Computed values

- Cu: DFT (PBEsol) density 9.320 g/cm³, mean distance to the nearest neighbour 2.520 Å, lattice constant a 3.564 Å, mean distance from the Cu site to its 12 nearest neighbours 2.520 Å; vs measured: density = 8960 kg/m³ (at STP), a = 3.62 Å (fcc, 300 K)
- AuSn (P6$_{3}$/mmc), in the unit cell of PtSn: DFT (PBEsol) resistivity times mean free path, ρλ (in the basal plane) 9.949 10⁻¹⁶ Ω m², resistivity times mean free path, ρλ (along c) 11.40 10⁻¹⁶ Ω m²
- In$_{8}$PAs$_{7}$ (Pm): DFT (PBE) energy of formation -0.24 eV/atom
- α-GeTe (R3m), +2.4% uniaxial strain along [0001], other dimensions held: DFT (PBEsol) energy relative to the unstrained cell 2.397 meV/atom, uniaxial stress, positive in tension 1.250 GPa
- GaAlAsSb (P3m1), +3.6% shear strain between [1-100] and [0001]: LAK energy relative to the unstrained cell 3.575 meV/atom, shear stress 1.124 GPa
- MgPb$_{2}$S$_{2}$Se (Imm2), +1.5% biaxial strain parallel to (100), zero out-of-plane strain: HSE06 hybrid DFT calculated smallest direct gap 1.735 eV
- TiGeSi (F222): DFT (PBE) volume 15.2 Å³/atom
- KLaTi$_{2}$O$_{6}$ (Amm2), under biaxial strain of -2% in the (001) plane: vdW-DF-C09 volume 11.5 Å³/atom
- NaBaZrBiO$_{6}$ (I$\bar{4}$m2): r2SCAN meta-GGA volume 14.5 Å³/atom
- 2H-GeC, starting prototype: wurtzite: GFN1-xTB (tight binding) longitudinal speed of sound in a polycrystal 7.349 km/s, transverse speed of sound in a polycrystal 4.394 km/s, elastic Debye temperature 624.9 K
- siderite (FeCO$_{3}$) (R$\bar{3}$c), under biaxial strain of -0.8% in the (0001) plane: DFT (PBE) density of states within about 0.2 eV of the Fermi level 0.901 states/eV per atom, spin polarisation near the Fermi level -100 %, largest spin moment on one atom 3.638 μB, energy relative to the unstrained cell 0.853 meV/atom, mean in-plane stress, positive in tension -1.776 GPa; vs measured: unstrained FeCO3 (calcite type, R-3c): ordered moment = 5 μB (for Fe, neutron diffraction)
- CSiO4 (F-43m): r2SCAN meta-GGA (remark: doubtful) hole mass (harmonic mean over directions) 1.417 m_e
- Sb$_{2}$Se$_{2}$Te, sheet, uniaxial ΔL/L$_{0}$ = +0.75% along the in-plane direction orthogonal to a shortest lattice vector: r2SCAN+D4 ionization energy 5.66 eV
- W$_{3}$MoO$_{12}$ (P4), under biaxial strain of -2% in the (001) plane: DFT (PBEsol) energy relative to the unstrained cell 6.150 meV/atom, mean in-plane stress, positive in tension -3.502 GPa
- Sc$_{2}$NiFeO$_{6}$ (R3): PET-OMat-S (machine-learned potential) elastic constant C44 53.52 GPa
- In$_{2}$GaP$_{3}$ (Cc): DFT-LDA hole mass (harmonic mean over directions) 0.154 m_e, energy relative to the Imm2 order -3.155 meV/atom
- OsFe$_{5}$Pt$_{2}$ (Cmmm): DFT (PBE) volume 13.0 Å³/atom
- RuNiAl$_{2}$ (P4/mmm), [001] axis strained uniaxially by +2.4%: PET-OMat-S (machine-learned potential) volume 13.0 Å³/atom
- Ti$_{2}$Mo$_{9}$Cu (C2/m): EAM (force field) bulk modulus 198 GPa
- TlNbCGe (R3m): DFT (PBE) density of states within about 0.2 eV of the Fermi level 0.410 states/eV per atom, mean Fermi velocity 5.739 10⁵ m/s
- WMoP2I2 (Pmc21), at 2 GPa: r2SCAN+D3(BJ) longest distance from W to its first shell of neighbours 2.979 Å, change in volume -4.465 %
- InY3Al2N6 (P3m1): DFT-LDA mean electron mass 0.22 m_e
- Mo$_{3}$O (P$\bar{3}$1c): DFT (PBEsol) volume 13.1 Å³/atom
- BaCaF$_{2}$Cl$_{2}$ (R$\bar{3}$m), at 2 GPa: DFT-LDA mean electron mass 0.86 m_e